First-principles data

MoW5C3Si3 (space group P31m, no. 157); SCAN (remark: doubtful: it includes the strain energy of another functional's geometry); Mo2CSi–W2CSi mixing energy (P-6m2 endmembers as reference) -2.514 meV per atom